First-principles data

With r2SCAN, we obtain for CaPt2InGe in P4/nmm an average Bader charge of Ca of 1.47 e, an average Bader charge of Pt of -1.16 e, an average Bader charge of In of 0.48 e and an average Bader charge of Ge of 0.36 e.

Calculations on Dy6Co2Ga in Immm with r2SCAN yield a shortest Co–Co bond length of 2.20 Å, a first-neighbor distance r(Dy–Co) of 2.70 Å and a first-neighbor distance r(Dy–Ga) of 3.00 Å.

With r2SCAN, we obtain for HfCo6Ga6 in Immm an E_form of -0.26 eV/atom.

Calculations on AgPdAsO6 in P-31c with r2SCAN yield a 4p-projected electron count per As site in the occupied bands of 1.1, a centre of gravity of the occupied As 4p states with respect to the top of the valence band of -5.82 eV, a 2p-projected electron count per O site in the occupied bands of 4.8 and a centre of gravity of the occupied O 2p states with respect to the top of the valence band of -3.28 eV.

Calculations on SrMnO(BO3) in Pnma with r2SCAN+U yield a valence-band effective DOS at 300 K of 4.2e+19 cm^-3, a valence-band separation Ev1 − Ev2 within the VBM spin channel of 0.32 eV and a depth of the opposite-spin valence-band top below the VBM of 1.32 eV.

With r2SCAN+rVV10, we obtain for AgHg2GaSe4 in I-42m a 4d-projected electron count per Ag site in the occupied bands of 9.8, a band center ε_4d − EF of occupied Ag states of -3.23 eV, a 5d-projected electron count per Hg site in the occupied bands of 10, a band center ε_5d − EF of occupied Hg states of -6.74 eV, a 4s-projected electron count per Ga site in the occupied bands of 1.0 and a band center ε_4s − EF of occupied Ga states of -7.79 eV.

Calculations on Rb2Tc3Se6 in C2/c with HSE06 yield a theoretical Eg of 1.53 eV.

Calculations on Fr4NpF10 in I4/m with r2SCAN yield a m*_DOS (electrons) of 23 mₑ, a Nc at 300 K of 2.8e+21 cm^-3, an E(next same-spin CB) − E(lowest CB) of 0.00 eV, an energy offset to the CBM of the other spin channel of 0.79 eV, a DOS effective mass m*_DOS (holes) of 46 mₑ and a valence-band effective DOS at 300 K of 7.8e+21 cm^-3.

Calculations on Sc6Ni2As in Immm with r2SCAN yield a ρλ along the worst axis of 42.9 ×10⁻¹⁶ Ω m² and a current spin polarization of 14 %.

Calculations on Na3DyY2S6 in C2/m with r2SCAN yield a 5d-projected electron count per Dy site in the occupied bands of 1.8, a 4d-projected electron count per Y site in the occupied bands of 1.7, a 3p-projected electron count per S site in the occupied bands of 4.9 and a centre of gravity of the occupied S 3p states with respect to the top of the valence band of -1.52 eV.

Calculations on Hf3Pd in Cmcm with r2SCAN yield a reflectivity for light of wavelength 450 nm of 57 %, a reflectivity for light of wavelength 550 nm of 58 %, a reflectivity for light of wavelength 633 nm of 59 % and a reflectivity for light of wavelength 650 nm of 59 %.

Calculations on BaSr2Al2Sb4 in C2/m with r2SCAN+rVV10 yield a reflectivity for light of wavelength 450 nm of 43 %, a reflectivity for light of wavelength 550 nm of 39 %, a reflectivity for light of wavelength 633 nm of 40 % and a reflectivity for light of wavelength 650 nm of 41 %.